Calculations on trigonal HgP<sub>2</sub> [P-3m1] with r2SCAN and r2SCAN+rVV10 yield a clamped-ion dielectric permittivity ε(∞) of 18.6, an ε<sub>ionic</sub> of 0.45, a refractive index of 4.31, a Δn of 1.067, a reflectance in the transparent region below the gap of 0.389 and an optical polarizability of 14.0 Å³ per formula unit.
With r2SCAN, we obtain for trigonal SrV<sub>2</sub>O<sub>6</sub> [P-31m] (remark: has imaginary modes) a clamped-ion dielectric permittivity ε(∞) of 5.78, a refractive index of 2.40, a Δn of 0.725, a reflectance in the transparent region below the gap of 0.170, an optical polarizability of 16.7 Å³ per formula unit and a max. polar LO freq. of 740 1/cm.
Calculations on orthorhombic Cs<sub>2</sub>CoSiO<sub>4</sub> [Cmc2<sub>1</sub>] with r2SCAN+U and HSE06 yield a clamped-ion dielectric permittivity ε(∞) of 2.88, an ε<sub>ionic</sub> of 5.02, a refractive index of 1.70, a Δn of 0.041, a reflectance in the transparent region below the gap of 0.067 and an optical polarizability of 13.7 Å³ per formula unit.
With r2SCAN+U and HSE06, we obtain for MnSnGeO6 [P42nm] a clamped-ion dielectric permittivity ε(∞) of 5.26, an ε<sub>ionic</sub> of 10.3, a refractive index of 2.29, a Δn of 0.159, a reflectance in the transparent region below the gap of 0.154 and an optical polarizability of 12.9 Å³ per formula unit.